Calculated properties

DFT (r2SCAN) predicts that the V(110)–Cu(111) contact (bcc V, fcc Cu) (stack order bottom → top, 5:6 coincidence-lattice match, strained by at most 1.9%, twist angle 19° between consecutive crystals' close-packed rows) (remark: an idealized interface) has a net sheet charge density of the lower V (Bader partitioning) of 4.3 e/nm² and a Q_Bader/A of the upper Cu of -4.3 e/nm².